Computed values

- BaLaZr2O6 [P4/mmm, tetragonal]: PBEsol lowest zone-center optical phonon frequency (negative if imaginary) -78.93 cm⁻¹
- RbK4AuAs2 [R-3m, rhombohedral], on the lattice of RbK4AuSb2: r2SCAN lowest zone-center optical phonon frequency (negative if imaginary) 23.08 cm⁻¹
- silver hexathiohypodiphosphate (Ag2PS3) [Imm2, orthorhombic]: MACE-MPA-0 (machine-learned potential) lowest zone-center optical phonon frequency (negative if imaginary) 46.09 cm⁻¹
- LuCoF6 [R-3, rhombohedral]: PET-OMat-S (machine-learned potential) lowest zone-center optical phonon frequency (negative if imaginary) 64.51 cm⁻¹
- chalcopyrite cadmium germanium diarsenide, +3.6% shear strain between [001] and [110]: PBEsol lowest zone-center optical phonon frequency (negative if imaginary) 40.93 cm⁻¹
- In2Mg [I4/mcm, tetragonal]: HSE06 lowest zone-center optical phonon frequency (negative if imaginary) 26.02 cm⁻¹
- MnIrCoSi [F-43m, cubic], at 12 GPa: PBEsol lowest zone-center optical phonon frequency (negative if imaginary) 219.5 cm⁻¹
- AlPdGa [P-6m2, hexagonal]: r2SCAN lowest zone-center optical phonon frequency (negative if imaginary) 44.56 cm⁻¹
- VRu2Si [Fm-3m, cubic], at 10 GPa: PBEsol (remark: not the ground state) lowest zone-center optical phonon frequency (negative if imaginary) 255.3 cm⁻¹
- ZrNbRe2 [P4/mmm, tetragonal], +1.12% shear strain between [100] and [001]: HSEsol lowest zone-center optical phonon frequency (negative if imaginary) 129.9 cm⁻¹
- Ca2SnO4 [Pbam]: r2SCAN lowest zone-center optical phonon frequency (negative if imaginary) 107.2 cm⁻¹
- LaAg2Al2 [I4/mmm, tetragonal], +1.5% biaxial strain in the (110) plane, other dimensions held: PET-MAD-S 1.6 (machine-learned potential) (remark: doubtful: it relaxed to a cell whose proportions differ from the given one's by over 8%) lowest zone-center optical phonon frequency (negative if imaginary) 77.96 cm⁻¹
- Ti5Cr [P-1, triclinic]: SevenNet-l3i5 (machine-learned potential) lowest zone-center optical phonon frequency (negative if imaginary) 83.84 cm⁻¹
- Sr2AgAuCu2Si4 [C222, orthorhombic]: r2SCAN lowest zone-center optical phonon frequency (negative if imaginary) 57.87 cm⁻¹
- CdCN2 [I-42d], +0.75% biaxial strain in the (100) plane: PET-OMAD-S+D3(BJ) (machine-learned potential) lowest zone-center optical phonon frequency (negative if imaginary) 22.74 cm⁻¹
- Ag3NbSe2Te2 [Cmm2, orthorhombic]: PBEsol lowest zone-center optical phonon frequency (negative if imaginary) 40.09 cm⁻¹, average ε∞ 7.129, mean long-wavelength refractive index 2.670